DFT (PBE) predicts that Mo3Fe3AlGe in Pm (+2.4% biaxial strain in (010), no Poisson relaxation) has an avg. NN distance rNN of 2.616 Å, a shortest bond length from Fe to its first coordination sphere of 2.534 Å and a longest Fe–neighbour distance in the first coordination sphere of 2.967 Å.